Computed values

We ran RPBE//rev-vdW-DF2 on the elementary step cyclo[C(CHC)CHCHCHCH]* + O* -> cyclo[C(CHC)CCHCHCH]* + OH* on the Ru(0001) surface and found that its activation barrier from the separately adsorbed reactants is 1.86 eV. When the reaction MoOCl$_{4}$* + Si* → MoOCl$_{3}$* + SiCl* on Mo(110) precovered with 10.7 Si per nm² (lateral cell area: 1.12 nm²) is calculated with RPBE//rev-vdW-DF2 (remark: the surface itself rearranges; an adsorbed state may be short-lived; it may split as it lands; a ligand has nearly left the adsorbed molecule; only an estimate, as no saddle converged), the activation barrier from the separately adsorbed reactants is 0.59 eV. We ran r2SCAN+rVV10//rev-vdW-DF2 on the reaction Al(CH3)3* + TiI4* → Al(CH3)3I* + TiI3* on Al-terminated γ-TiAl(110) (remark: the same calculation in rev-vdW-DF2 missed its lab check; the energy of spin polarization is rev-vdW-DF2's; an adsorbed state has a lower form, perhaps behind a barrier; the saddle is only one stage's, and another may be higher; DFT didn't follow the whole path; the slab's lower magnetic state isn't used; the top lies below the separated reactants or products) and found that its activation barrier from the separately adsorbed reactants is -0.61 eV. We ran rev-vdW-DF2 on the reaction cyclo[CCH(O)CH2CH2CCHCH2CH2]* + O* → cyclo[CCH(O)CH2CH2CCHCH2CH]* + OH* on Rh(111) (remark: this method missed its lab check; only an estimate, as no saddle converged) and found that its activation barrier from the separately adsorbed reactants is 1.06 eV. We ran RPBE//rev-vdW-DF2 on the reaction SiH4* + I* → SiH3* + HI* on Si-terminated ZrSi2(021) (axes c < a < b) and found that its activation barrier from the separately adsorbed reactants is 1.70 eV. We ran optB88-vdW//rev-vdW-DF2 on the reaction MoO2Cl2* + Si* → MoO2Cl* + SiCl* on Si-terminated hexagonal MoSi2(10-11) (remark: the same calculation in rev-vdW-DF2 missed its lab check) and found that its activation barrier from the separately adsorbed reactants is 0.93 eV. When the reaction NH* + O* → OH* + N* on Si-terminated CoSi2(111) is calculated with optB88-vdW//rev-vdW-DF2 (remark: the same calculation in rev-vdW-DF2 missed its lab check), the activation barrier from the separately adsorbed reactants is 0.58 eV. When the reaction CH3NC(CH3)NCH2* + O* → CH3NC(CH3)NCH* + OH* on Ir(111) is calculated with RPBE//rev-vdW-DF2, the activation barrier from the separately adsorbed reactants is 1.32 eV. We ran RPBE//rev-vdW-DF2 on the surface reaction WCl$_{2}$* + H* ⟶ WCl* + HCl* on the W(110) slab (remark: only an estimate, as no saddle converged) and found that its activation barrier from the separately adsorbed reactants is 2.44 eV.